First-principles data

| crystal | symmetry | functional | result |
|---|---|---|---|
| orthorhombic CaH4C4O6 | C222_1 | DFT-r2SCAN | elastic constant (C11) 126 GPa; elastic constant (C12) 21.5 GPa; elastic constant (C13) 37.1 GPa; elastic constant (C22) 140 GPa; elastic constant (C23) 32.4 GPa; elastic constant (C33) 65.7 GPa |
| monoclinic CdAg2SiTeS3 | Cm | DFT-r2SCAN | elastic constant (C44) 22.4 GPa; elastic constant (C55) 17.3 GPa; elastic constant (C66) 10.0 GPa; elastic constant (C15) 0.3 GPa; elastic constant (C25) 0.5 GPa; elastic constant (C35) 2.1 GPa |